First-principles data

GW (G0W0@HSE06) predicts that rhombohedral KIrTe2 (R-3m) has a calculated E_g (direct) of 1.995 eV.

PET-OMat-S (machine-learned potential) gives trigonal Cd2ZnS2Te (P3m1) (uniaxially strained by +1.5% along [1-100]) a volume per atom of 27 Å³ per atom.